Computed values

## reaction cyclo[C(CH3)(O)CHCHCHCH]* → (MeCp)* + O* on Ir(211)
optB88-vdW//rev-vdW-DF2 results
remark: the same calculation in rev-vdW-DF2 missed its lab check
transition-state energy relative to the adsorbed reactant: 1.07 eV

## Ag (Fm-3m, No. 225), F_i center, most favorable site, F 6-fold coordinated to Ag, μ_F referenced to HF consumed and H2 formed
RPBE on rescaled r²SCAN geometries results
remark: not checked against measurements
solution energy E_sol excluding zero-point energy: 1.85 eV
ΔE_sol (with r2SCAN ZPE correction): 1.79 eV

## a-In-Ga-O (cation ratio In:Ga = 3:1), O atom (neighbours Ga at 1.89 Å (which has 3 O), In at 2.17 Å (5 O), In at 2.24 Å (6 O), In at 2.26 Å (6 O); 2.8 Å from the defect) at an O vacancy (charge +1; the missing O was bonded to 2 In and 2 Ga; nearest metals Ga at 1.8 Å, Ga at 2.2 Å, In at 2.5 Å, In at 2.6 Å and In at 3.6 Å)
DFT (r2SCAN) results
remark: not checked against measurements; a learned potential made the glass; it may ionize in a larger cell; this form is never the stable one in HSE06
contact hyperfine parameter for O-17: -56.6 MHz
¹⁷O hyperfine tensor eigenvalue closest to zero: -49.1 MHz
principal ¹⁷O HFCC (middle in magnitude): -49.3 MHz
¹⁷O hyperfine tensor eigenvalue of greatest magnitude: -71.3 MHz

## Si(100)(2×1)-F, one F atop each dimer atom, etch step (*Ge)SiF3 → *GeF + SiF2(g) (SiF2 leaving; once the site has reacted with 2 F2; Ge in place of three of the site's Si neighbours), periodic surface cell, 1.18 nm² in area
r²SCAN+rVV10 results
remark: not checked against measurements
reaction energy to the adsorbed products, before desorption: 2.93 eV

## AlCl3 adsorbed on chlorinated α-Al2O3(0001), with 5.1 terminal Cl and 5.1 bridging OH per nm², not dissociated, surface concentration 0.73E14 cm-2
HSE06-D3//r²SCAN+rVV10 results
remark: not checked against measurements
E_ads (vs. ½ Al2Cl6): -0.15 eV

## amorphous InGaZnO4, O atom (of a hydroxyl; neighbours Ga at 1.84 Å (which has 5 O), Zn at 2.00 Å (5 O); H at 0.995 Å; 1.0 Å from the defect) at interstitial H (charge -1; as a hydroxyl; nearest metals Zn at 2.3 Å, Ga at 2.5 Å, Zn at 2.8 Å, Ga at 2.9 Å and Ga at 3.2 Å)
HSE06 on r²SCAN geometries results
remark: such values missed their lab check; a learned potential made the glass; it may ionize in a larger cell; metals trap two of the electrons, and in HSE06 such forms are almost never as stable as charge +1; includes a lasting rearrangement of the glass
¹⁷O quadrupole coupling constant (C_Q): 6.01 MHz
quadrupole asymmetry parameter η: 0.68

## gaseous GeH3Me, name: methylgermane
binary-encounter-Bethe (BEB) theory on Hartree-Fock orbitals with an ωB97M-V threshold results
remark: not checked against measurements
total electron-impact ionization cross section at 12 eV: 0.0873 Å²
total electron-impact ionization cross section at 15 eV: 1.02 Å²
total electron-impact ionization cross section at 20 eV: 2.93 Å²
total electron-impact ionization cross section at 30 eV: 5.56 Å²
total electron-impact ionization cross section at 50 eV: 7.36 Å²
total electron-impact ionization cross section at 70 eV: 7.55 Å²

## supported Cu_2 cluster on bare TiN(100), without surface reaction
DFT-PBEsol results
remark: the same calculation in r2SCAN+rVV10 missed its lab check
energy of the heaped or upright form less the flat-lying form: 0.47 eV

## O at the Σ7 (321)[-111] symmetric tilt grain boundary in bcc Mo, one segregated atom for every 0.93 nm² of boundary
DFT (r2SCAN) results
remark: this method missed its lab check
solute trapping energy at the most stable trap site relative to an interstitial site in bulk Mo, negative if trapped: -2.42 eV

## TiAl3 (I4/mmm, No. 139), vacancy-mediated migration of Li, replacing aluminum, with an aluminum-site vacancy as its partner
RPBE on r²SCAN geometries results
remark: not checked against measurements; the host rearranges differently round the pair and the lone vacancy
binding energy of the solute–vacancy pair (positive values mean binding): 0.32 eV

## CuAu-I ordered In0.5Ga0.5As, (H_i + V_Ga) complex, ordered alloy, lowest-energy configuration for each charge state
hybrid DFT (HSE06) results
remark: not checked against measurements
lowest of the three principal elastic dipole components, charge -2, Fermi level pinned to the VBM (positive = lattice dilation): -3.7 eV
middle principal elastic dipole moment at charge -2, Fermi level at VBM (sign convention: positive expands the crystal): -3.4 eV
largest principal elastic dipole component, q = -2, Fermi level referenced to and set at the VBM (positive sign for lattice dilation): -0.3 eV

## gaseous HfS, name: hafnium monosulfide
PBE0-D3(BJ)//ωB97X-D3(BJ) results
remark: not checked against measurements
IE_v: 7.48 eV
IE_ad: 7.45 eV